Simulation summary

Rh2SbAs [Pmn21]; r²SCAN; magnitude of the As quadrupole coupling constant 67.5 MHz; As NQR frequency ν_NQR (highest line) 35.6 MHz
monoclinic La2Ir2Zn [C2/c]; r²SCAN; magnitude of the Zn quadrupole coupling constant 24.8 MHz; Zn NQR frequency ν_NQR (highest line) 7.29 MHz
orthorhombic La3TiN4 [Pmn2_1]; r²SCAN; main component Vzz of the EFG tensor at Ti 3.54 ×10²¹ V/m²; quadrupole asymmetry parameter for titanium 0.21; magnitude of the Ti quadrupole coupling constant 21.2 MHz; Ti NQR frequency ν_NQR (highest line) 4.51 MHz
tetragonal ZrIn2Al [I-4m2]; r²SCAN; ρλ figure of merit along the worst transport axis 18.6 ×10⁻¹⁶ Ω m²
monoclinic Pd2Ag [C2/m]; r²SCAN; shear modulus of elasticity 44.6 GPa; modulus of elasticity 122 GPa; transverse contraction ratio 0.37; density ρ 11.3 g/cm³; incompressibility K 152 GPa; universal anisotropy index A^U 0.47
monoclinic Y4SiTe2S [P2/m]; r2SCAN+rVV10; 5p orbital population per Te atom (occupied states) 4.6; occupied Te 5p band centre relative to EF -3.98 eV; 3p orbital population per S atom (occupied states) 4.7; occupied S 3p band centre relative to EF -5.23 eV
orthorhombic Ba2Rh5Sb4 [Fmmm]; r²SCAN; DOS at EF 0.57 per eV per atom
Ba4InO [I41/a]; r²SCAN; minimum Ba–O interatomic distance 2.54 angstrom; minimum Ba–In interatomic distance 3.62 angstrom